Calculated properties

Calculations on Fd-3m ScNi2(110) on C2/m Ni3Sn4(001), fit 2 with r²SCAN+rVV10 yield an interfacial work of separation of 3.08 J m-2, a shortest interatomic distance across the interface of 2.36 angstrom and a contact potential V_c of -0.139 eV.
With r²SCAN+rVV10, we obtain for orthorhombic Li₂PdO₂(001) on top of tetragonal BaTe₂(100) an interfacial work of separation of 0.440 J m-2, a shortest interatomic distance across the interface of 2.72 angstrom and an interfacial dipole energy of -1.41 eV.
Calculations on rock-salt GdSb(100) on top of cubic TiN(100), coincidence cell 2 with r²SCAN+rVV10 yield an interfacial work of separation of 1.18 J m-2, a shortest interatomic distance across the interface of 2.67 angstrom and a contact potential V_c of 1.31 eV.
Calculations on tetragonal Ta₃B₂(110) on top of fcc Au(111) with r²SCAN+rVV10 yield an interfacial work of separation of 4.23 J m-2, a shortest interatomic distance across the interface of 2.72 angstrom and a contact potential V_c of -0.247 eV.